RPBE//rev-vdW-DF2 run on CHC adsorbed on (100)-oriented, Co/Si-terminated CoSi after prior adsorption of 9.4 SiCl per nm², 1.17 nm² cell (remark: the same calculation in rev-vdW-DF2 missed its lab check on clean surfaces; the layer rearranges into a higher form than its reference, and a lower one may exist) finished: formation energy (against CH4(g) and H2(g)) = 5.56 eV, change in adsorption energy from the clean surface (positive if weaker) = 1.79 eV
r2SCAN+rVV10//rev-vdW-DF2 run on Ru(dmpd) adsorbed on Ru(0001), dmpd: 2,4-dimethylpentadienyl (remark: the same calculation in rev-vdW-DF2 missed its lab check) finished: formation energy (against Ru(s), CH4(g) and H2(g)) = 6.04 eV
RPBE//rev-vdW-DF2 run on WI2 adsorbed on the W(110) surface (remark: the same calculation in rev-vdW-DF2 missed its lab check; a bond is so stretched that an adsorbate may be little more than its pieces; some starts fell apart, so it may be short-lived) finished: formation energy (against W(s), HI(g) and H2(g)) = -2.37 eV
r2SCAN run on O_i in amorphous InGaZnO4 with a low mass density of 5.24 g/cm³, at a site where it rests at charge 0 as a peroxide ion, with O bonded to In at 2.15 Å, In at 2.43 Å, and O bonded to In at 2.15 Å, In at 2.23 Å, Fermi level at the conduction band minimum, against ½O2 (remark: a learned potential made the glass; not checked against measurements, and a related check on crystals missed; a single hole may be bound too weakly; one site in one model; includes a lasting rearrangement of the glass) finished: formation energy (charge -1) = -0.12 eV
optB88-vdW//rev-vdW-DF2 run on CH adsorbed on the Mo(110) surface precovered with 6.2 × 10^14 O atoms/cm², 1.12 nm² cell (remark: the same calculation in rev-vdW-DF2 missed its lab check on clean surfaces) finished: formation energy (against CH4(g) and H2(g)) = 0.60 eV, change in adsorption energy from the clean surface (positive if weaker) = 0.40 eV
r2SCAN+rVV10//rev-vdW-DF2 run on MoNF5 adsorbed on Mo/N-terminated β-Mo2N(001) (remark: the same calculation in rev-vdW-DF2 missed its lab check; may include the slab's own magnetism) finished: formation energy (against Mo(s), HF(g), NH3(g) and H2(g)) = -6.08 eV
rev-vdW-DF2 run on CCCC(ads) on Al3Ti(110) with Al termination (remark: this method missed its lab check) finished: formation energy (against CH4(g) and H2(g)) = 6.86 eV
r2SCAN run on interstitial O near the interface of SiO2 on Si(001) under 1.5% biaxial compression, 6.0 Å into the amorphous SiO2 from interface 1, bonded to 2 Si at charge 0, bonded to 2 Si at charge -2, Fermi level at the VBM of Si, against O2 molecules (remark: one site in one model; probably a metastable form; not checked against measurements) finished: formation energy (charge -1) = 1.34 eV
optB88-vdW//rev-vdW-DF2 run on adsorbed Ta(HI)(NH) on ε-TaN(10-11) (N termination) (remark: the same calculation in rev-vdW-DF2 missed its lab check) finished: formation energy (against Ta(s), HI(g), NH3(g) and H2(g)) = -1.64 eV
r2SCAN+rVV10//rev-vdW-DF2 run on Cp adsorbed on Si-terminated CoSi2(111) precovered with 16.1 Si per nm², 1.12 nm² cell (remark: the same calculation in rev-vdW-DF2 missed its lab check on clean surfaces) finished: formation energy (against CH4(g) and H2(g)) = 5.62 eV, change in adsorption energy from the clean surface (positive if weaker) = -0.28 eV
rev-vdW-DF2 run on CC(O)C(O)O adsorbed on the Cu(111) surface (remark: this method missed its lab check) finished: formation energy (against CH4(g), H2O(g) and H2(g)) = 7.16 eV
optB88-vdW//rev-vdW-DF2 run on COH adsorbed on the Rh(111) surface precovered with 6.0 × 10^14 O atoms/cm², 1.01 nm² cell (remark: the same calculation in rev-vdW-DF2 missed its lab check on clean surfaces) finished: formation energy (against CH4(g), H2O(g) and H2(g)) = 1.05 eV, change in adsorption energy from the clean surface (positive if weaker) = 0.16 eV
HSE06 run on F interstitial in amorphous In-Ga-Zn-O (In:Ga:Zn = 1:4:1), at a site where it rests at charge -1 as a fluoride ion, with F bonded to Ga at 1.96 Å, Ga at 2.11 Å, Fermi level at the conduction band minimum, against ½F2 (remark: a learned potential made the glass; not checked against measurements; one site in one model) finished: formation energy (charge -1) = -3.08 eV
HSE06 run on near-interfacial interstitial H in a stack of nitrided SiO2 on the polar faces of 4H-SiC, 3.5 Å into the amorphous SiO2 from interface 1, the Si face, (0001), of 4H-SiC against nitrided SiO2, bonded to 1 O at charge +1, bonded to 1 Si at charge -1, Fermi level at the VBM of 4H-SiC, against H2 molecules (remark: one site in one model; not checked against measurements) finished: formation energy (charge 0) = 2.31 eV, formation energy (charge -1) = 3.95 eV
r2SCAN run on O-site F in amorphous Ga-Zn mixed oxide ([Ga]:[Zn] = 1:2), at an O site originally bonded to Zn at 1.95 Å, Zn at 1.97 Å, Zn at 2.00 Å, Zn at 2.02 Å, Fermi level at the conduction band minimum, against ½F2 and ½O2 (remark: a learned potential made the glass; not checked against measurements; one site in one model; in a larger cell the conduction band may take its electrons; includes a lasting rearrangement of the glass) finished: formation energy (charge -1) = 0.91 eV
optB88-vdW//rev-vdW-DF2 run on OH adsorbed on Ir(111) precovered with 1.9 (MeCp) per nm², 1.61 nm² cell (remark: the same calculation in rev-vdW-DF2 missed its lab check on clean surfaces) finished: formation energy (against H2O(g) and H2(g)) = 0.06 eV
rev-vdW-DF2 run on adsorbed Ti(CH3NCH2)(N(CH3)2) on TiN(100) with N/Ti termination (remark: this method missed its lab check) finished: formation energy (against Ti(s), CH4(g), NH3(g) and H2(g)) = 2.15 eV
rev-vdW-DF2 run on CHNH2 adsorbed on the Ni(111) surface (remark: this method missed its lab check) finished: formation energy (against CH4(g), NH3(g) and H2(g)) = 1.05 eV
rev-vdW-DF2 run on Al(CH3CH(CH2)CH3)F on the Al-terminated RuAl(100) surface (remark: this method missed its lab check) finished: formation energy (against Al(s), CH4(g), HF(g) and H2(g)) = 0.17 eV
r2SCAN run on N vacancy near the interface of SiO2 on Si3N4, 3.1 Å into the amorphous Si3N4 from interface 1, at a site bonded to 3 Si, Fermi level at the VBM of amorphous Si3N4, against N2 molecules (remark: one site in one model; a nearby site is lower; a lower state of another sort isn't counted; not checked against measurements) finished: formation energy (charge -2) = 9.31 eV
optB88-vdW//rev-vdW-DF2 run on Ti(CH3C(CH2)CH3)Br3 adsorbed on Al-terminated γ-TiAl(110) (remark: the same calculation in rev-vdW-DF2 missed its lab check; some starts fell apart, so it may be short-lived) finished: formation energy (against Ti(s), HBr(g), CH4(g) and H2(g)) = -3.01 eV
optB88-vdW//rev-vdW-DF2 run on Al(hfac)(CH3) adsorbed on Al-terminated θ-CuAl2(001), hfac: hexafluoroacetylacetonate (remark: the same calculation in rev-vdW-DF2 missed its lab check) finished: formation energy (against Al(s), CH4(g), H2O(g), HF(g) and H2(g)) = 5.49 eV
HISS run on interstitial molecular N2 in amorphous gallium zinc oxide (Ga:Zn = 5:1), at a site beside a void where it rests at charge 0 as an N2 molecule, with N bonded to no metal, and N bonded to no metal, Fermi level at the conduction band minimum, against N2 gas (remark: a learned potential made the glass; not checked against measurements; without dispersion; one site in one model) finished: formation energy (charge 0) = 0.95 eV
r2SCAN+rVV10//rev-vdW-DF2 run on NiCp adsorbed on Al/Ni-terminated NiAl(110) precovered with 3.2 I per nm², 0.94 nm² cell (remark: the same calculation in rev-vdW-DF2 missed its lab check on clean surfaces) finished: formation energy (against Ni(s), CH4(g) and H2(g)) = 5.48 eV, change in adsorption energy from the clean surface (positive if weaker) = -0.14 eV